Simulation summary

At the MACE-MPA-0 (machine-learned potential) level, Co7Cu (space group C2/m) (-1% uniaxial strain along [001]) shows an elastic strain energy of 0.524 meV/atom and a uniaxial stress σ (positive in tension) of -1.493 GPa.
According to PET-MAD-S 1.6 (machine-learned potential), zincblende zinc(II) sulfide (under +2.25% shear between [001] and [110]) has an elastic strain energy of 1.432 meV/atom and a shear stress component of 1.057 GPa.
At the PBEsol level, rhombohedral sodium indate (space group R-3m, #166) (uniaxial strain ∥ [11-20]: -1%) shows an elastic strain energy of 0.820 meV/atom and a uniaxial stress σ (positive in tension) of -1.951 GPa.
According to SevenNet-l3i5 (machine-learned potential), hexagonal LuNi5 (space group P6/mmm, #191) (under +3.38% shear between [0001] and [11-20]) has an elastic strain energy of 3.032 meV/atom and a shear stress component of 2.178 GPa.